Computed values

A Sn(Pt) center in A15 PtMo3 (1 in every 8 substituted) was studied in GAM, where its substitution energy equals -0.1 eV.